DFT results

## AlGaB2N4 in Cm
DFT (PBEsol) results
mean atomic volume: 8.3 Å^3/atom

## La2TaVO8 in I-4m2
SCAN results
CBM effective mass: 1.71 m₀

## HgTeSeS in C2/m
rVV10 results
heat of formation: -0.09 eV/atom

## intermetallic MgTiPdIn in P4mm
AM05 results
remark: doubtful
mean Fermi velocity ⟨vF⟩: 2.733 10⁵ m/s

## SnZr3STe7 in P3m1, -1.2% biaxial strain in the (0001) plane
HSE06 hybrid DFT results
average DOS within approximately ±0.4 eV of the Fermi level: 0.189 states/eV per atom

## cesium dibromoiodide in R-3m
HSE06 hybrid DFT results
min. optical phonon freq. at Γ (imag. as negative): 30.75 cm^-1

## scandium lanthanum silicide (ScLaSi2) in Amm2
DFT (PBEsol) results
heat of formation: -0.73 eV/atom

## intermetallic MnCuAl in P4/nmm
SevenNet-0 (machine-learned potential) results
heat of formation: -0.23 eV/atom

## intermetallic Cu3Ni in Fm-3m
r2SCAN meta-GGA results
mean atomic volume: 11.2 Å^3/atom

## Al2Ga2SiO8 in C2/m
DFT (PBEsol) results
harmonic average of the effective mass of holes over crystal directions: 3.329 m₀
modulus of rigidity (Hill average): 99.74 GPa
aggregate Young's modulus Y (VRH): 252.8 GPa
ω_max(Γ) of the simulation cell: 861.2 cm^-1
enthalpy of mixing ΔH_mix from the C2/m end members Al4SiO8 and Ga4SiO8: -14.60 meV per atom
Poisson's ratio (Hill): 0.267

## Ge8SiC in Imm2, -1.2% (001) biaxial strain
GFN1-xTB (tight binding) results
average DOS within approximately ±0.2 eV of the Fermi level: 0.060 states/eV per atom
E_strain: 2.576 meV per atom
mean biaxial stress (tension positive): -1.587 GPa

## manganese niobate in C2/m
DFT (PBEsol) results
transverse acoustic velocity vT in polycrystalline form: 2.921 km s⁻¹
Debye temperature from elastic wave velocities: 421.3 K

## NbWAsP in Imm2
r2SCAN meta-GGA results
average DOS within approximately ±0.2 eV of the Fermi level: 0.401 states/eV per atom
mean Fermi velocity ⟨vF⟩: 4.840 10⁵ m/s
unscreened plasma energy averaged over polarisation directions: 4.236 eV
ρ0λ averaged over transport directions: 15.26 10⁻¹⁶ Ω m²

## lanthanum copper sulfide (LaCuS2) in P3m1, at 2 gigapascals
r2SCANh results
calculated direct band gap: 2.819 eV

## sodium indium gallium telluride (Na2InGaTe4) in I-42m
HISS results
calculated Eg: 1.57 eV

## intermetallic Sc2RuGa in P4/mmm, at 1.5 gigapascals
DFT (PBEsol) results
remark: without LO-TO splitting
top zone-centre optical mode: 308 cm^-1